Calculated properties

formula & functional & remark & E$_{seg}$ relative to the most stable bulk Rh site (negative = bound) [eV] \\
\hline
grain boundary diffusion of B along the Σ5 (310)[001] symmetric tilt grain boundary in fcc Rh & RPBE & the same calculation in r2SCAN missed its lab check & -0.92 \\